Computed values

With r2SCAN+D3(BJ)-ATM, we obtain for a neutral Al vacancy (site 3 of 3) in Al3B5N5P3 in Cm (32-atom cell, from the pure elements) an E_f of 5.7 eV.
With AM05, we obtain for a neutral zinc monovacancy (VZn) (next to 1 Hf, 1 Ni and 12 Zn) in HfNiZn11 in No. 2 (26 atoms per supercell, pure elements as reference) (remark: doubtful: it includes the strain energy of another functional's geometry) an E_f of 1.3 eV.
Calculations on a neutral zinc monovacancy (VZn) (site 1 of 6) in MgZn6O7 in No. 160 (42 atoms per supercell, pure elements as reference) with PBEsol+D3 (remark: doubtful: it includes the strain energy of another functional's geometry) yield an E_f of 6.3 eV.
Calculations on a neutral gallium monovacancy (VGa) (site 5 of 5) in InGa5AlSb7 in No. 8 (28 atoms per supercell, pure elements as reference) with HSE06 (remark: doubtful: it includes the strain energy of another functional's geometry) yield an E_f of 3.1 eV.
Calculations on a neutral magnesium monovacancy (VMg) (next to 2 Ag, 8 Ca and 4 Mg) in Ca3Mg2Ag in No. 12 (36 atoms per supercell, pure elements as reference) with HSE06 (remark: doubtful: it includes the strain energy of another functional's geometry) yield an E_f of 0.6 eV.
With r2SCAN+rVV10, we obtain for a neutral sodium antisite on the potassium site (NaK) in KNa2PO3S in No. 8 (32 atoms per supercell, pure elements as reference) an E_f of 0.5 eV.
With PBEsol, we obtain for a neutral oxygen monovacancy (VO) (next to 2 Ti) in Ba3Ti2MoO9 in No. 164 (30 atoms per supercell, pure elements as reference) an E_f of 5.6 eV.
Calculations on a neutral Tl interstitial in TlCr5Se8 in C2/m (28-atom cell, from the pure elements) with MACE-MPA-0 (machine-learned potential) yield an E_f of 0.8 eV.